lanthanum cobalt carbide (LaCoC) in #131, (001)-oriented surface, non-spin-polarized by PBEsol → surface energy σ 1.45 J/m²
Nb-V-Au-Hg compound Nb$_{2}$V$_{10}$Au$_{3}$Hg in #47, (100)-oriented surface by PBEsol → surface energy σ 2.31 J/m²
(110) BaTaO$_2$N surface in Pmc2$_1$ by r2SCAN+rVV10 → surface energy σ 1.28 J/m²
(110)-oriented Ge$_{4}$H$_{6}$N$_{2}$S$_{9}$Zn surface in #24 by r2SCAN → surface energy σ 0.13 J/m²
PbSn2 in C2/m, (101) surface by r2SCAN → surface energy σ 0.59 J/m²
NaBaAlWO6 in P4/nmm, (001) surface by r2SCAN → surface energy σ 0.89 J/m²
titanium carbide (Ti$_{3}$C) in #194, (10$\bar{1}$2)-oriented surface by r2SCAN → surface energy σ 2.13 J/m²
(0001)-oriented Ag$_{2}$N$_{2}$SeTeTh$_{2}$ surface in #160 by r2SCAN → surface energy σ 0.63 J/m²